First-principles data

Crystal	measured	Functional	Calculated electronic band gap [eV]
zinc blende GaN	band gap = 3.3 eV (zincblende, 0 K)	GW (G0W0@PBE)	2.31